Calculated properties

Ba2ZrSnO6 [Fm-3m], Ga substituting for Sn, 1 in 4 / rVV10 (remark: doubtful) / total magnetization of the cell 0.330 μB / maximum atom-resolved spin moment 0.027 μB
pyrite-type GeN₂ [#205], Ni_N center, 1 in 16 / WC / total magnetization of the cell 1 μB / maximum atom-resolved spin moment 0.377 μB